Simulation summary

MgGa2Al2 in I4/mmm, neutral Mg antisite on the Al site, 45-atom cell, chemical potentials of the pure elements | PET-OMat-S (machine-learned potential) | formation enthalpy -0.14 eV
PdCoIn4 in P4/mmm | MS-B86bl | atomic volume 20.6 Å3/atom